Calculated properties

Sr3SiO (100) (Pnma) with a ZnSe (110) (F-43m) overlayer | r²SCAN+rVV10 with HSE06 band edges | band offset VBM(ZnSe) − VBM(Sr3SiO) -1.81 eV | band offset CBM(ZnSe) − CBM(Sr3SiO) -0.155 eV
HfNi2Al5 in I4/mmm | r²SCAN | volume 14.3 Å3/atom
SrPd2 (100) (Fd-3m)/Bi2TeO6 (010) (Cmce) interface | r²SCAN+rVV10 | minimum distance across the interface d_min 2.25 Å | interface dipole Δ -1.93 eV
TaAs2 (20-1) (C2/m)/Ta2O5 (110) (C2/c) interface | r²SCAN+rVV10 (remark: this method failed a lab check: work of separation) | interface separation energy 0.771 J/m2
SrCaSi (001) (Pnma) with a HfO2 (111) (Fm-3m) overlayer | r²SCAN+rVV10 with HSE06 band edges | band offset VBM(HfO2) − VBM(SrCaSi) -4.27 eV | band offset CBM(HfO2) − CBM(SrCaSi) 0.323 eV
Ni3Sn4 (100) (C2/m)/ZrPtGe (100) (Pnma) interface, lattice match 3 | r²SCAN+rVV10 | interface separation energy 3.82 J/m2 | minimum distance across the interface d_min 2.39 Å | contact potential difference V_CPD 0.681 eV
CoSi2 (111) (Fm-3m)/Bi2Te3 (0001) (R-3m) interface | r²SCAN+rVV10 (remark: this method failed a lab check: work of separation) | interface separation energy 0.543 J/m2
Hf2Si (101) (I4/mcm)/AlSb (110) (F-43m) interface | r²SCAN+rVV10 | minimum distance across the interface d_min 2.56 Å | interface dipole Δ -0.931 eV
Pa-3 MgSe2(100) on Pnma GeSe(100) | r²SCAN+rVV10 with HSE06 band edges | band offset VBM(MgSe2) − VBM(GeSe) -0.948 eV | band offset CBM(MgSe2) − CBM(GeSe) 0.386 eV
InGaP2 (110)/Sn interface | r²SCAN with HSE06 band edges (remark: this method failed a lab check: a barrier's change between two contacts on one III–V crystal; this method failed a lab check: a barrier's change between two nitrides or other such compounds on Si or Ge) | electron barrier height 0.874 eV | hole barrier height 0.859 eV
CaZrO3 (001) (Pnma) contacted by CuAl (001) (C2/m), lattice match 2 | r²SCAN+rVV10 with HSE06 band edges (remark: this method failed a lab check: a barrier's change between two metals on one substrate) | electron barrier height 1.31 eV | hole barrier height 4.32 eV
NbN (100) (Fm-3m)/MoS2 (0001) (R3m) interface | r²SCAN+rVV10 | minimum distance across the interface d_min 2.68 Å | interface dipole Δ -1.45 eV
GaAs (100) (F-43m) with a BaZrO3 (100) (Pm-3m) overlayer, lattice match 2 | r²SCAN+rVV10 with HSE06 band edges | band offset VBM(BaZrO3) − VBM(GaAs) -2.43 eV | band offset CBM(BaZrO3) − CBM(GaAs) 0.942 eV
I41/a CaZnF4(001) on Cm AlGa3N4(010) [wurtzite (11-20)] | r²SCAN+rVV10 | interface separation energy 2.31 J/m2 | minimum distance across the interface d_min 1.76 Å | interface dipole Δ 0.271 eV
Ir on amorphous HfSiO4 | r²SCAN (remark: a learned potential made the glass; this method failed a lab check: effective work function on HfO₂) | effective work function 5.17 eV
NiAl (110) (Pm-3m)/AgAlS2 (101) (I-42d) interface | r²SCAN+rVV10 | minimum distance across the interface d_min 2.30 Å | interface dipole Δ -0.00431 eV
Pm-3m Cu3Au(111) on Pnma Sr2Si(100) | r²SCAN+rVV10 | minimum distance across the interface d_min 2.38 Å | interface dipole Δ 3.27 eV
Li2O (111) (Fm-3m) contacted by Ni (111) (Fm-3m) | r²SCAN+rVV10 with HSE06 band edges (remark: this method failed a lab check: a barrier's change between two metals on one substrate) | electron barrier height 4.75 eV | hole barrier height 1.92 eV
BP (110) (F-43m)/BaSe (100) (Fm-3m) interface, lattice match 2 | r²SCAN+rVV10 | interface separation energy 0.506 J/m2 | minimum distance across the interface d_min 2.18 Å | interface dipole Δ 1.54 eV
ZrO2 (111) (Fm-3m) contacted by YSb (100) (Fm-3m) | r²SCAN+rVV10 with HSE06 band edges (remark: this method failed a lab check: a barrier's change between two metals on one substrate) | electron barrier height 0.795 eV | hole barrier height 4.20 eV
Ta3SiN in Cmcm | r²SCAN | ΔE_f -0.84 eV per atom
ZnTiO3 (0001) (R-3) with a MoS2 (0001) (R3m) overlayer | r²SCAN+rVV10 with HSE06 band edges | band offset VBM(MoS2) − VBM(ZnTiO3) 0.932 eV | band offset CBM(MoS2) − CBM(ZnTiO3) -2.42 eV
MnSb (10-11) (P6_3/mmc)/ZrSi (111) (Cmcm) interface | r²SCAN+rVV10 | interface separation energy 1.93 J/m2 | minimum distance across the interface d_min 2.32 Å | contact potential difference V_CPD -0.717 eV
2D heterostructure PbO/WSe2 | r²SCAN+rVV10 with HSE06 band edges | band offset CBM(PbO) − CBM(WSe2) 1.62 eV